| compound | space group | system | method | remark | specific surface energy [J/m^2] |
|---|---|---|---|---|---|
| HfZr2Cu (110) | P4/mmm, #123 | 11.1 Å film | r2SCAN+D3(BJ)-ATM+SOC | doubtful: it includes the strain energy of another functional's geometry | 2.0 |
| NbW4Mo (100) | C2/m, #12 | 7.8 Å film | r2SCAN+SOC | - | 3.7 |
| ZrV2Ga4 | I4/mmm | (101) surface, 4.0 Å film | HSE06 | doubtful: it includes the strain energy of another functional's geometry | 1.6 |
| CaScSe2 (110) | P4/mmm, #123 | 14.0 Å film | optPBE-vdW | doubtful: it includes the strain energy of another functional's geometry | 0.5 |
| Fe2TlSe2 (100) | I4/mmm, #139 | 5.4 Å film | PBEsol | - | 0.7 |
| Ti2PtNi2 (100) | P4/mbm, #127 | 13.4 Å film | r2SCAN | - | 2.4 |
| BeZn3SeTe3 (010) | Cm, #8 | 10.3 Å film | r2SCAN+D4 | doubtful: it includes the strain energy of another functional's geometry | 0.4 |
| Ba2LaRh (101) | P4/nmm, #129 | 4.0 Å film | PBEsol | - | 0.6 |
| Cd5SeTe4 (100) | Imm2, #44 | 9.1 Å film | bond-order (force field) | - | 0.6 |
| Fe2Co3Ge (10-10) | P-3m1, #164 | 13.8 Å film | r2SCAN | doubtful: it includes the strain energy of another functional's geometry | 2.6 |
| LaPdCd (10-10) | P-62m, #189 | 6.6 Å film | HSE06 | doubtful: it includes the strain energy of another functional's geometry | 1.1 |
| MgPb3S4 | R-3m | (11-20) surface, 8.1 Å film | r2SCAN | - | 0.3 |
| Ti3Fe2Ga (110) | P4/mmm, #123 | 4.1 Å film | rMS-RPBEl | doubtful: it includes the strain energy of another functional's geometry | 2.1 |
| BaAgBiS3 (100) | P21/m, #11 | 8.2 Å film | r2SCAN | - | 0.5 |
| Nb7Ru (100) | I4/mmm, #139 | 6.9 Å film | HSE12s | doubtful: it includes the strain energy of another functional's geometry | 2.6 |
| BaN3Cl (010) | P21/m, #11 | 6.7 Å film | r2SCAN+SOC | doubtful: it includes the strain energy of another functional's geometry | 0.4 |